DFT results

rev-vdW-DF2 run on O in a subsurface interstitial site below the Si-terminated (021) surface of C49-TiSi2, axes a < c < b, the most weakly bound atom of an adsorbed layer of 9.8 O atoms/nm² (8 per cell), with the others left on the surface, most stable site 2.37 to 4.73 Å deep (remark: this method missed its lab check on pure metals; the real surface would probably be partly covered by its own adatoms; the layer reconstructs the surface, and other reconstructions may be lower; a whole plane shifted sideways, so it may depend on the slab's size) finished: energy relative to O on the surface = 2.26 eV
RPBE on rescaled rev-vdW-DF2 geometries run on interstitial oxygen just below the scandium-terminated (010) surface of ScSi, axes c < a < b, the most weakly bound atom of an adsorbed layer of 5.2 O atoms/nm² (3 per cell), with the others left on the surface, most stable site up to 2.15 Å deep (remark: the same calculation in rev-vdW-DF2 missed its lab check on pure metals) finished: energy relative to O on the surface = 0.58 eV
RPBE on rescaled rev-vdW-DF2 geometries run on interstitial oxygen just below the silicon-terminated (011) surface of IrSi, in the b < a < c setting, the most weakly bound of 8 O adatoms per cell (10.2 nm⁻²), in its most stable site 2.15 to 4.3 Å beneath the surface, the others remaining adsorbed (remark: the same calculation in rev-vdW-DF2 missed its lab check on pure metals; the layer reconstructs the surface, and other reconstructions may be lower) finished: energy relative to O on the surface = 3.11 eV